Calculated properties

According to PET-OMat-S (machine-learned potential), the (11-20) surface of PtCu2 [P-3m1] (8.0 Å film) has a surface energy of 1.80 J/m². At the vdW-DF3-opt1 level, Ir4ZnSn7 [Immm] (near configuration) (remark: doubtful: it includes the strain energy of another functional's geometry) shows an interaction energy of the pair (negative for attraction) of 0.215 eV. According to HSEsol, MgTl2SiTe2Se2 [C2] (remark: doubtful: it includes the strain energy of another functional's geometry) has an energy of mixing from MgTl2SiTe4 and MgTl2SiSe4 in the I-42m structure of 6.199 meV/atom. At the DFT-PBEsol level, a (10-10) slab of Ba2TiMnSe6 [P-3m1] (film 18.0 angstroms in thickness) (remark: not the ground state) shows a net moment of 0.28 μB per atom. At the DFT-PBEsol level, Ti3VC2P2 [P3m1] shows a density of states within about 0.2 eV of the Fermi level of 0.511 states/eV per atom, a shear modulus (Hill average) of 121.0 GPa, a Young's modulus (Hill average) of 304.5 GPa, an elastic constant C11 of 303.9 GPa, an elastic constant C12 of 148.7 GPa and an elastic constant C13 of 154.4 GPa. At the DFT-HSE06 level, In5Ga2P5As2 [Imm2] shows a theoretical widest gap near the Fermi level of 1.123 eV and a theoretical gap between filled and empty levels of 1.123 eV. According to DFT-r2SCAN, neutral interstitial C (C_{i}) in Ba2MgPd4Sb3 [P-4m2] (30-atom supercell) has a density of states within about 0.4 eV of the Fermi level of 0.370 states/eV per atom. At the rVV10 level, Sn5PbSe8 [C2/m] shows a density of 6.041 g/cm³, a mean distance to the nearest neighbour of 2.896 Å, a lattice constant a of 26.37 Å, a lattice constant b of 4.147 Å, a lattice constant c of 7.245 Å and a β of the conventional cell of 96.29 °.